{"formula": "W on Ga's site with added H near the interface of amorphous Al2O3 on β-Ga2O3(-201)", "case": "7.0 Å into the β-Ga2O3 from interface 1", "xc": "HSE06 hybrid DFT", "remark": "one site in one model; shallow levels aren't counted; the passivant doesn't stay bonded at the defect; its depth differs with its charge", "thermodynamically stable charge state with Fermi level at the valence band edge of β-Ga2O3 [e]": 4, "ground-state charge q at the n-type limit (EF = CBM) of β-Ga2O3 [e]": 1}